{"compound": "cubic diamond (C)", "system": "substitutional vanadium, charge 0, spin 1/2, about D2d symmetry, nucleus: C with 4 C at 1.51 to 1.56 Å, 2.56 Å from the atom with the most spin, mean of 4 alike", "method": "hybrid DFT (HSE06)", "principal ¹³C hyperfine value (smallest in size) [MHz]": -0.02, "principal ¹³C hyperfine value (middle in size) [MHz]": -0.49, "principal ¹³C hyperfine value (largest in size) [MHz]": 2.76, "core-polarization part of the isotropic ¹³C hyperfine coupling [MHz]": -0.04}
{"compound": "3C-SiC", "space_group": "F4̄3m", "system": "silver substitutional on silicon, 3C polytype, charge -1, spin 1, about C3v symmetry, nucleus: C with 3 Si at 1.81 Å and 1 Ag at 2.12 Å, 3.52 Å from the atom with the most spin", "method": "hybrid DFT (HSE06)", "principal ¹³C hyperfine value (smallest in size) [MHz]": -2.15, "principal ¹³C hyperfine value (middle in size) [MHz]": -2.15, "principal ¹³C hyperfine value (largest in size) [MHz]": -4.99, "core-polarization part of the isotropic ¹³C hyperfine coupling [MHz]": -1.22}